Simulation summary

When monoclinic BaGeP₂ [C2/c] is calculated with r2SCAN+rVV10, the electron effective mass m_n* (density of states) is 0.44 m_e, the effective conduction band density of states (300 K) is 7.3e+18 cm⁻³, the energy offset of the second conduction band from the first is 0.18 eV, the effective mass of holes is 1.2 m_e, the hole DOS effective mass is 3.7 m_e and the N_v at 300 K is 1.8e+20 cm⁻³.
We ran r2SCAN+rVV10 on KFeAs [P4/nmm] and found that its electron effective mass m_n* (density of states) is 1.3 m_e, its effective conduction band density of states (300 K) is 3.6e+19 cm⁻³, its energy separation to the next conduction band of the same spin is 0.14 eV, its effective mass of holes is 1.6 m_e, its hole DOS effective mass is 3.7 m_e and its N_v at 300 K is 1.8e+20 cm⁻³.
We ran r2SCAN+rVV10 on orthorhombic SrAgScTe₃ [Cmcm] and found that its electron effective mass m_n* (density of states) is 0.92 m_e, its effective conduction band density of states (300 K) is 2.2e+19 cm⁻³, its energy offset of the second conduction band from the first is 0.02 eV, its effective mass of holes is 0.39 m_e, its hole DOS effective mass is 0.48 m_e and its N_v at 300 K is 8.3e+18 cm⁻³.
When monoclinic Na₂CeYO₄ [P2/m] is calculated with r2SCAN+U, the electron effective mass m_n* (density of states) is 1.3 m_e, the effective conduction band density of states (300 K) is 3.7e+19 cm⁻³, the energy separation to the next conduction band of the same spin is 0.15 eV, the hole DOS effective mass is 33 m_e and the N_v at 300 K is 4.8e+21 cm⁻³.
We ran r2SCAN meta-GGA on monoclinic K₂Cd₂IrO₆ [C2/m] and found that its electron effective mass m_n* (density of states) is 3.6 m_e, its effective conduction band density of states (300 K) is 1.7e+20 cm⁻³, its energy separation to the next conduction band of the same spin is 0.26 eV, its effective mass of holes is 2.9 m_e, its hole DOS effective mass is 6.5 m_e and its N_v at 300 K is 4.1e+20 cm⁻³.
We ran r2SCAN+U on monoclinic Sr₂TiMoO₆ [C2/m] and found that its electron effective mass m_n* (density of states) is 0.98 m_e, its effective conduction band density of states (300 K) is 2.4e+19 cm⁻³, its energy separation to the next conduction band of the same spin is 0.53 eV, its effective mass of holes is 4.8 m_e, its hole DOS effective mass is 15 m_e and its N_v at 300 K is 1.4e+21 cm⁻³.
When monoclinic Na₂H₂Te [C2/c] is calculated with r2SCAN meta-GGA, the electron effective mass m_n* (density of states) is 0.60 m_e, the effective conduction band density of states (300 K) is 1.2e+19 cm⁻³, the energy offset of the second conduction band from the first is 0.84 eV, the effective mass of holes is 1.7 m_e, the hole DOS effective mass is 4.3 m_e and the N_v at 300 K is 2.2e+20 cm⁻³.
When triclinic C₁₅H₁₁Cl₂N₃O₂S [P-1] is calculated with r2SCAN+rVV10, the electron effective mass m_n* (density of states) is 8.7 m_e, the effective conduction band density of states (300 K) is 6.4e+20 cm⁻³, the energy offset of the second conduction band from the first is 0.01 eV, the effective mass of holes is 15 m_e, the hole DOS effective mass is 8.2 m_e and the N_v at 300 K is 5.9e+20 cm⁻³.